r2SCAN+rVV10 predicts that (cyclopentadienyl)indium adsorbed on a full inhibitor layer of aniline (bound by aniline → C6H6N* + ½ H2; 2.6 per nm²), less one molecule per cell, on clean Mo(110) (1.54 nm² periodic slab model) has a nearest-neighbor distance from the molecule's In to surface Mo of 2.73 Å, a precursor In height above the top non-hydrogen atom of the undisturbed layer of 0.0 Å and a Bader net charge of the adsorbate of -0.79 e.